DFT results

1. Bi4Hf5 (space group I4/m): r2SCAN meta-GGA maximum atomic magnetic moment μ_max 0.45 Bohr magnetons, saturation magnetization 0.10 T, absolute spin polarisation at the Fermi level 17 %
2. FeSrSbO5 (space group P-1): r2SCAN+U maximum atomic magnetic moment μ_max 3.77 Bohr magnetons, saturation magnetization 0.00 T, energetic preference for ferromagnetism over the lowest-lying alternative ordering -17 meV per magnetic atom
3. TlCo3Zr3 (space group Cmcm): r2SCAN meta-GGA maximum atomic magnetic moment μ_max 1.25 Bohr magnetons, saturation magnetization 0.00 T, absolute spin polarisation at the Fermi level 0.00 %
4. Rh3MgO6 (space group P2/m): r2SCAN meta-GGA maximum atomic magnetic moment μ_max 0.22 Bohr magnetons, saturation magnetization 0.04 T, absolute spin polarisation at the Fermi level 79 %